DFT results

crystal & case & theory & remark & surface energy [J/m2] \\
\hline
rh-In$_{2}$O$_{3}$ & (0001) face, 9.7 Å film & r²SCAN+D4 & doubtful: it includes the strain energy of another functional's geometry & 1.52 \\